Simulation summary

Within r²SCAN on HSE06 geometries, the manganese-vacancy pair (Mn$_{Ga}$–V$_{N}$) in wurtzite GaN (charge +1, spin 2, about Cs symmetry, nucleus: Ga with 4 N at 1.94 to 1.98 Å, 3.19 Å from the atom with the most spin, mean of 2 alike) is found to have an e²qQ/h for ⁶⁹Ga of 9.10 MHz and a N↑ − N↓ in the atom's Voronoi cell of 0.011 electrons.